Ruddlesden-Popper Sr5Ti4O13 with Ti-site Zr substitution (x = 1/2 per formula unit), stress-free, space group C2, the ideal Ruddlesden-Popper cell's axes a ≤ b by PBEsol on r²SCAN+rVV10 geometries (remark: not checked against measurements) => mean Born effective charge of Zr along a 6.53 e, mean Born effective charge of Zr along b 6.53 e, mean Born effective charge of Zr along c 6.20 e, mean Born effective charge of O along a -3.09 e, mean Born effective charge of O along b -3.09 e, mean Born effective charge of O along c -2.95 e